Simulation summary

Formula; System; Functional; Remark; k_iz (Maxwellian, T_e = 2 eV) [m³/s]; k_iz (Maxwellian, T_e = 3 eV) [m³/s]; k_iz (Maxwellian, T_e = 5 eV) [m³/s]; k_iz (Maxwellian, T_e = 10 eV) [m³/s]
gaseous ZrMeCl2; name: dichloro(methyl)zirconium; binary-encounter-Bethe (BEB) theory on G0W0 levels//ωB97X-D3(BJ); not checked against measurements; 5.7e-16; 4.1e-15; 2.4e-14; 1.2e-13
gaseous TeS2; name: tellurium disulfide; binary-encounter-Bethe (BEB) theory on G0W0 levels//ωB97X-D3(BJ); not checked against measurements; 7.3e-16; 5.1e-15; 2.8e-14; 1.2e-13